DFT results

| Formula | Symmetry | System | Theory | Result |
|---|---|---|---|---|
| trigonal Cs2LiGaF6 | P-3m1 | - | PBE0 | calculated maximum bandgap in the neighbourhood of the Fermi energy 9.573 eV; calculated energy gap between occupied and unoccupied states 9.573 eV |
| Ir2B3 | C2/m | (100) surface, 10.5 Å film | GGA-PBE | nearest-neighbor distance averaged over all atoms 1.966 Å; vertical distance between the film's topmost and bottommost nuclei 9.068 Å; shortest interatomic distance 1.733 Å |